Simulation summary

amorphous InGaZnO4, O atom (bonded to 1 Ga and 2 Zn; 3.64 Å from the defect) at interstitial H (charge +1; as a hydroxyl; nearest metals In at 2.5 Å, Ga at 2.5 Å, Zn at 2.5 Å, In at 2.5 Å and In at 3.0 Å)
functional: r2SCAN
remark: such values missed their lab check; a learned potential made the glass; the sign means little, as η is near 1
electric quadrupole coupling constant C_Q of the O-17 nucleus: 2.90 MHz
electric field gradient asymmetry parameter: 0.99